Calculated properties

- gas-phase reaction WF4 + SiH4 → WHF3 + SiH3F: ωB97M-V//PBE0-D3(BJ) (remark: not checked against measurements; spin-contaminated; the products need a change of spin; oxidative addition wasn't searched) activation enthalpy at 298 K (one step, from separated reactants) 53.0 kJ/mol, Gibbs energy of activation at 298 K and 1 bar (one step, from separated reactants) 94 kJ/mol, Gibbs energy of activation at 500 K and 1 bar (one step, from separated reactants) 123 kJ/mol, Gibbs energy of activation at 700 K and 1 bar (one step, from separated reactants) 152 kJ/mol
- Cd-doped polar orthorhombic Hf0.5Zr0.5O2 (Pca2₁) with Cd on 3.12% of cation sites and charge-compensating vacancies on 1.56% of O sites, zero stress, single Zr16Hf15CdO63 SQS cell, homogeneous polarization switching with polar and spacer layers interchanged: r2SCAN+rVV10 (remark: not checked against measurements; the band's highest image may be no saddle; another path to the same state is lower) switching barrier 105.0 meV per formula unit
- surface reaction cyclo[CH(O)CH2CH2CHCHCH2CH2CH](ads) → cod(ads) + O(ads) on Rh(111), cod: 1,5-cyclooctadiene: harmonic transition-state theory on RPBE//rev-vdW-DF2 log10 of the forward rate constant in s⁻¹ (200 °C) 4.4, log10 of the forward rate constant in s⁻¹ (300 °C) 5.9, log10 of the forward rate constant in s⁻¹ (400 °C) 7.0, log10 of the backward rate constant in s⁻¹ (300 °C, per site at unit coverages) 0.2
- unsupported 6-cation-layer (001) slab cleaved from ferroelectric o-ZrO2 (Pca21), polar axis along c, under -1.5% biaxial strain, clean surfaces labeled by the as-cut polarization: LDA on r2SCAN+rVV10 geometries (remark: not checked against measurements) energy of the equally strained crystal that it was cut from relative to the bulk monoclinic (P21/c) phase without strain 34.1 meV per cation
- amorphous SiO2 with 4.1 OH per nm², tricarbonyl(trimethylenemethane)ruthenium adsorbed on a full inhibitor layer of butyl(dimethylamino)dimethylsilane (bound by SiMe2(nBu)(NMe2) + H* → SiC6H15* + C2H7N; 2.1 per nm²), less one molecule per cell,, 1.45 nm² cell, gas at 10 Pa: transition-state theory on ωB97M-V//r2SCAN+rVV10 (remark: not checked against measurements; one patch of a glass that a learned potential made; the slab has a lower form; with estimated vibrations) log10 of the equilibrium fractional coverage by the intact molecule, ignoring reactions (250 °C) -7.4
- Ni3Ti-type HfPt3, r2SCAN-relaxed structure: r2SCAN+SOC mean Fermi velocity 5.23 ×10⁵ m/s
- clean (0001) facet of Ru, reaction [C5H9O2]* + Hf(NMe2)4 → NMe2* + [C5H9O2]Hf(NMe2)3* (Hf(NMe2)4 = tetrakis(dimethylamido)hafnium) at a full inhibitor layer of pivalic acid (bound by tBuCOOH → C5H9O2* + ½ H2; 3.8 per nm²), less one molecule per cell,, surface cell area 1.57 nm²: optB88-vdW//r2SCAN+rVV10 (remark: not checked against measurements) transition-state energy (relative to the separated reactants) 0.97 eV, activation barrier (from the adsorbed state) 2.24 eV
- amorphous mixed oxide of indium, gallium and zinc in the atomic proportions 2:1:2, O atom (bonded to 2 In and 1 Zn; 3.37 Å from the defect) at an O vacancy holding one H (charge +1; as H on metal; the missing O was bonded to 3 In; nearest metals In at 2.1 Å, In at 2.1 Å, In at 2.6 Å, In at 3.3 Å and Zn at 3.5 Å): r2SCAN (remark: such values missed their lab check; a learned potential made the glass) quadrupole coupling C_Q of ¹⁷O -3.10 MHz, field-gradient asymmetry η 0.24
- F interstitial solute at the (110) TB in MnP-type NiSi, Γ = 1/0.68 atoms/nm²: RPBE (remark: not checked against measurements; the fracture surfaces are metastable) Rice-Wang change in the work of separation per solute atom (negative if embrittling) (solute left where the cleavage finds it) -3.50 eV
- amorphous mixed oxide of indium, gallium and zinc in the atomic proportions 1:1:4, O atom (neighbours Ga at 1.84 Å (which has 4 O), Zn at 1.93 Å (4 O), In at 2.14 Å (5 O); H at 2.13 Å; 2.13 Å from the defect) at an O vacancy holding two H (charge +1; as two H on metals; the missing O was bonded to 2 In and 2 Zn; nearest metals Zn at 2.0 Å, In at 2.0 Å, Zn at 2.2 Å, In at 2.9 Å and Ga at 3.0 Å): LAK on r2SCAN geometries (remark: a learned potential made the glass; the structure isn't a minimum in HSE06; this form is never the stable one in HSE06) isotropic ¹⁷O hyperfine coupling -44.3 MHz, principal ¹⁷O hyperfine value (smallest in size) -22.8 MHz, principal ¹⁷O hyperfine value (middle in size) -23.3 MHz, principal ¹⁷O hyperfine value (largest in size) -86.9 MHz
- amorphous In-Ga-Zn oxide (In:Ga:Zn = 1:4:1), O atom (neighbours Ga at 1.86 Å (which has 5 O), Ga at 1.96 Å (5 O), Zn at 2.00 Å (5 O); 2.21 Å from the defect) at an O vacancy holding one H (charge 0; as H on metal; the missing O was bonded to 2 Ga; nearest metals Ga at 1.8 Å, Ga at 2.5 Å, Zn at 2.7 Å, Ga at 2.8 Å and Zn at 3.0 Å): r2SCAN (remark: a learned potential made the glass; this form is never the stable one in HSE06) net s spin on the atom (in its PAW sphere) 0.008 electrons, net p spin on the atom (in its PAW sphere) 0.119 electrons
- isolated Co⁰–I⁰ atom pair, most stable electronic state found, plus sign indicates excess positive charge on the I side: scalar-relativistic r2SCAN dipole moment (2.2 Å apart) -3.64 D
- the gas-phase dissociative ionization e⁻ + SnH2(PMe3) → SnH2⁺ (as loosely held pieces) + PMe3 + 2 e⁻: CCSD(T)//ωB97X-D3(BJ) (remark: not checked against measurements) thermochemical threshold energy at 0 K 8.90 eV
- H2O2 adsorption on hydroxylated hexagonal La2O3(0001), OH coverage 10.0 nm⁻², associative (non-dissociative) adsorption at 0.83 nm⁻²: r2SCAN+rVV10 (remark: one of several forms of this termination; the surface is metastable, as it has a lower form) deformation energy of the surface 0.29 eV, deformation energy of the adsorbate 0.20 eV, interaction energy of the deformed adsorbate and surface -1.78 eV, nonlocal dispersion term of the adsorption energy -0.21 eV, zero-point energy change on adsorption 0.05 eV, highest harmonic wavenumber of the adsorbate 3217 cm-1
- the gas-phase abstraction Ga(C2H5)3 + H → Ga(CH3CH)(C2H5)2 + H2: transition-state theory with Eckart tunneling on ωB97M-V//ωB97X-D3(BJ) log10 of the rate constant in cm³ molecule⁻¹ s⁻¹ (100 °C, high-pressure limit) -13.0, log10 of the rate constant in cm³ molecule⁻¹ s⁻¹ (200 °C, high-pressure limit) -12.5, log10 of the rate constant in cm³ molecule⁻¹ s⁻¹ (300 °C, high-pressure limit) -12.1, log10 of the rate constant in cm³ molecule⁻¹ s⁻¹ (400 °C, high-pressure limit) -11.7
- gas-phase dissociation Co(NMe2) → Co + NMe2: PBE0-D3(BJ)//ωB97X-D3(BJ) (remark: not checked against measurements; a ground state's spin is unsure; an electronic state is unsure) bond dissociation energy at 0 K 2.18 eV